Simulation summary

According to DFT (r2SCAN), Sr(IO3)2·H2O (space group C2/c) (remark: has imaginary modes) has a maximum polar-mode LO frequency ωLO of 3606 1/cm.

At the DFT (r2SCAN) level, Nd2O2S (space group P-3m1) shows a root-mean-square displacement of neodymium along the c axis at 298 K of 0.066 Å, a u_rms of Nd perpendicular to c at 298 K of 0.065 Å, a root-mean-square displacement of oxygen along the c axis at 298 K of 0.077 Å, a u_rms of O perpendicular to c at 298 K of 0.078 Å, a root-mean-square displacement of sulfur along the c axis at 298 K of 0.073 Å and a u_rms of S perpendicular to c at 298 K of 0.080 Å.

At the DFT (r2SCAN) level, La4O4Se3 (space group Amm2) shows a vibrational free energy at 50 K of 39 meV per atom, a vibrational free energy at 100 K of 35 meV per atom, a vibrational free energy at 200 K of 18 meV per atom, a vibrational free energy at 298 K of -9 meV per atom, a vibrational free energy at 600 K of -133 meV per atom and a vibrational free energy at 1000 K of -357 meV per atom.

According to DFT (r2SCAN), Sr3InAlO6 (space group R-3c) has a static relative permittivity of 13.

At the PBEsol+SOC level, platinum (space group Fm-3m) shows a temperature coefficient of resistance (TCR) at 300 K of 0.35 % per K, a specific electrical resistance at 77 K of 1.8 micro-ohm cm, an electrical resistivity ρ at 300 K of a 8 nm wire oriented along the most favourable of the three axes of 16 micro-ohm cm, a current-weighted electron mean free path at 300 K of 5.9 nm, a Drude scattering time τ at 300 K of 8.9 fs and an electronic thermal conductivity from the Wiedemann–Franz law at 300 K of 76 W/(m·K).

According to DFT (r2SCAN), BaZnAsF (space group P4/nmm) has a specific heat (300 K) of 0.327 J/g·K.

According to DFT (r2SCAN), Li3Sr2TaN4 (space group Pnnm) has a high-frequency edge of the phonon DOS of 826 1/cm, a DOS-weighted average phonon frequency ωav of 346 1/cm, a ΘD from the first moment of the phonon DOS of 663 K, a width of the widest forbidden frequency range between phonon bands of 64 1/cm, a phonon zero-point energy EZP of 64.3 meV per atom and an isochoric specific heat capacity (298 K) of 0.446 J/g·K.

At the r2SCAN+SOC level, electrons in Sr6Y2Al4O15 (space group C2) shows a S (600 K, doping 1e+18 cm⁻³) of -479 uV/K, a S (600 K, doping 1e+19 cm⁻³) of -284 uV/K and a S (600 K, doping 1e+20 cm⁻³) of -114 uV/K.